optB88-vdW run on Hf2N in P4_2/mnm, #136, at 16 GPa finished: D(E) averaged from about 0.2 eV below to about 0.2 eV above EF = 0.423 states/eV per atom
PBE run on SnLiMg in F-43m, #216, +1% uniaxial strain along [111] finished: D(E) averaged from about 0.2 eV below to about 0.2 eV above EF = 0.429 states/eV per atom, average Fermi velocity = 8.347 10⁵ m/s